At the DFT (PBEsol) level, CaMgTl2Al (F222) shows a density of states within about 0.4 eV of the Fermi level of 0.314 states/eV per atom.